First-principles data

At the DFT-r2SCAN level, ScPt2Zn (Fm-3m) (remark: doubtful: the cell is unstable against strain in DFT) shows an elastic tensor component C11 of 120.5 GPa, an elastic tensor component C12 of 180.8 GPa and an elastic tensor component C44 of 64.75 GPa.